DFT results

cobalt (111) [Fd-3m], 13.2 Å film | DFT-PBEsol | work function: 5.14 eV; vs observed: Co (phase not stated): work function 5 eV (typical literature value)